## Ga3Al2P3Sb2 (R3m), (11-20) surface, 8.1 Å film
r²SCAN+SOC results
remark: doubtful: it includes the strain energy of another functional's geometry
surface energy γ: 0.61 J m⁻²

## K2NaLiPbO4 (Cm)
r2SCAN meta-GGA results
remark: doubtful: the cell and its end members may not have kept one structure
enthalpy of mixing ΔH_mix from the C2/m end members K2Li2PbO4 and K2Na2PbO4: 55.71 meV atom⁻¹

## Pt2ZnGe (platinum zinc germanide) (P21/m, #11)
DFT (PBEsol) results
cell volume per atom: 16.1 Å³/atom

## Ge7S2Se3Te2 (Cm, #8), neutral sulfur vacancy (site 2 of 2), vs. pure elements, 42 atoms/cell
DFT-LDA results
remark: doubtful: it includes the strain energy of another functional's geometry
E_form: 2.39 eV

## Li2TiN2 (lithium titanium nitride) (P-3m1, #164), neutral hydrogen interstitial, 45 atoms per supercell
AK13 results
total spin moment per cell: 1 μ_B
highest spin moment of any atom: 0.208 μ_B

## SrPdP (P-6m2), neutral H interstitial, 24-atom cell, from the pure elements
HSE06 hybrid DFT results
remark: doubtful: it includes the strain energy of another functional's geometry
E_form: 0.04 eV

## InAl4As2Sb3 (Cm, #8), (010) slab, 4.3 Å thick layer
DFT (PBEsol) results
surface energy γ: 0.51 J m⁻²

## intermetallic WNi3 (I4/mmm, #139), (100) slab, 7.1 Å thick layer
HISS+SOC results
work function: 5.02 eV

## Y3C (yttrium carbide) (R-3m, #166)
DFT (PBEsol) results
average DOS within approximately ±0.2 eV of the Fermi level: 1.073 states/eV per atom
mean magnitude of the group velocity on the Fermi surface: 1.930 10⁵ m/s

## cubic double perovskite Ba2LuBiO6, neutral oxygen vacancy, vs. pure elements, 30 atoms/cell
r²SCAN+D3(BJ) results
E_form: 2.83 eV

## intermetallic MgLaNi2Ga2 (P-3m1, #164), (11-20) slab, 8.4 Å thick layer
DFT (PBEsol) results
surface energy γ: 1.36 J m⁻²

## Sr4YSe5 (strontium yttrium selenide) (I4/m, #87)
r²SCAN+SOC results
average DOS within approximately ±0.4 eV of the Fermi level: 0.270 states/eV per atom